At the GLLB-SC level, SbAsTa2O8 (P1) shows an effective mass of electrons of 1.77 mₑ.

At the MS2 level, LiRhGa2 (Fm-3m) (remark: doubtful: it includes the strain energy of another functional's geometry) shows a formation enthalpy of -0.58 eV/atom.

According to r²SCAN+D3(BJ), ordered MoSe1.5Te0.5 (P3m1) (P3m1 site ordering, fraction of unlike pairs = 6%) has a length of lattice vector a of 3.358 Å, a lattice parameter c of 13.27 Å, a mass per unit volume of 7.129 g/cm³ and an average nearest-neighbor distance of 2.562 Å.

According to HSE06@PBE, rhombohedral CdSnO3 (uniaxial strain ε = +2.4% along [0001]) has a calculated band gap Eg of 2.67 eV. Experiment gives unstrained CdSnO3 (ilmenite, R-3) a band gap of 3.07 eV.

At the DFT-PBE level, Fe5NiO8 (R-3m) (remark: not the ground state; doubtful) shows a magnetic moment per atom of 0.71 μB per atom.

At the revPBE+D3(BJ) level, ordered Cd0.5Zn0.5Te (R3m) (+3.38% shear deformation between [1-100] and [11-20]) shows a mh* (harmonic average over directions) of 0.184 mₑ, a strain energy per atom of 2.055 meV/atom and a shear stress of 0.625 GPa.

According to HSE06@PBE, Cd2ZnSSe2 (Cm) (-2% biaxial strain in the (100) plane) (remark: doubtful: the k-mesh, or the interpolation on it, may be too coarse) has a calculated smallest direct gap of 1.614 eV.

At the PET-OMAD-S (machine-learned potential) level, Ag3Cu3Sn2 (Pm) (-1% (001) biaxial strain) shows a strain energy per atom of 0.909 meV/atom and a mean in-plane stress (negative in compression) of -0.883 GPa.

At the PET-MAD-S 1.6 (machine-learned potential) level, ordered Ta0.5Nb0.5W (C2/m) (C2/m site ordering, fraction of unlike pairs = 67%) shows a K0 of 180 GPa.

At the DFT-PBE level, Ba2Hf2SiCl5 (Immm) shows a calculated band gap Eg of 0.00 eV.

At the PET-OMAD-S (machine-learned potential) level, LaMg3Si2 (P6/mmm) shows a stiffness matrix element C44 of 34.89 GPa.

According to DFT-PBEsol, LiInSn2O6 (R3) (remark: doubtful) has a mh* (harmonic average over directions) of 2.843 mₑ.

According to PET-OMat-S (machine-learned potential), PtNi2 (Immm) (uniaxial strain ε = -2% along [100]) has a cell volume per atom of 12.5 A^3/atom.

According to DFT-PBEsol, La3ScAl2O9 (P4/mmm) (remark: doubtful) has a mh* (harmonic average over directions) of 0.771 mₑ.

According to PBE0, BaCaTi2O6 (Fm-3m) has a calculated smallest direct gap of 3.987 eV.

According to r²SCAN+rVV10, 1T-TaSe2 (P-3m1) (-2.25% biaxial strain in the (0001) plane) (remark: without LO-TO splitting) has a highest Γ-point phonon frequency of 277 cm-1.

At the GFN1-xTB (tight binding) level, SnSi4Ge5 (I-4m2) shows a cell volume per atom of 24.0 A^3/atom.

According to RPBE, ordered Si0.25Ge0.75O2 (Immm) has a cell volume per atom of 9.6 A^3/atom.

According to MS2, Li2PbSbBi (P4mm) has a near-Fermi-level density of states (DOS, window half-width ≈ 0.2 eV) of 0.425 states/eV per atom.

At the DFT-PBE level, ScInAlN3 (P-3m1) shows a length of lattice vector a of 3.141 Å, a lattice parameter c of 15.44 Å, a mass per unit volume of 5.758 g/cm³ and an average nearest-neighbor distance of 2.197 Å.

At the r²SCAN+D3(BJ) level, ZnSnO3 (R3m) (remark: doubtful) shows a mh* (harmonic average over directions) of 0.433 mₑ.

At the PET-OMAD-S (machine-learned potential) level, W5MoN6 (P3m1) (+2.25% shear deformation between [0001] and [1-100]) shows a strain energy per atom of 1.251 meV/atom and a shear stress of 1.627 GPa.

At the PET-OMat-S (machine-learned potential) level, Ti2TaCo3 (Cm) shows a cell volume per atom of 13.7 A^3/atom.

At the WC level, GeSiO4 (Cmmm) (+0.5% biaxial strain in the (100) plane) shows a calculated smallest direct gap of 2.487 eV.